crystal, system, method, remark, result
Ga2O3 in the amorphous phase, "O atom (bonded to 3 Ga at 1.87 to 1.92 Å) (the higher in coupling of 2 such), quenched sample no. 8, free of defects", DFT (r2SCAN), such values missed their lab check; a learned potential made the glass, quadrupole coupling C_Q of ¹⁷O 6.50 MHz; field-gradient asymmetry η 0.32
amorphous phase of In-Ga-Zn-O with 1:4:1 cation stoichiometry, "O atom (bonded to 1 In, 1 Ga and 1 Zn; to 1 In, 2 Ga and 1 Zn without the defect; 3.88 Å from the defect) at interstitial H (charge -1; as H on metal; nearest metals In at 1.9 Å, In at 2.1 Å, Ga at 2.8 Å, In at 3.0 Å and Ga at 3.0 Å)", HSE06 on r2SCAN geometries, "such values missed their lab check; a learned potential made the glass; usually not the lowest form at this charge; the sign means little, as η is near 1", quadrupole coupling C_Q of ¹⁷O -4.87 MHz
amorphous phase of In-Ga-Zn-O with 2:3:1 cation stoichiometry, "O atom (bonded to 2 In and 1 Ga at 1.86 to 2.11 Å), quenched sample no. 6, free of defects", HSE06 on r2SCAN geometries, such values missed their lab check; a learned potential made the glass, quadrupole coupling C_Q of ¹⁷O 4.82 MHz
amorphous Ga-Zn oxide (Ga:Zn = 1:1), "O atom (bonded to 3 Ga; 2.98 Å from the defect) at an O vacancy (charge 0; the missing O was bonded to 2 Ga and 1 Zn; nearest metals Ga at 1.4 Å, Zn at 1.8 Å, Ga at 2.0 Å, Zn at 3.1 Å and Zn at 3.2 Å)", LAK on r2SCAN geometries, such values missed their lab check; a learned potential made the glass, quadrupole coupling C_Q of ¹⁷O 5.57 MHz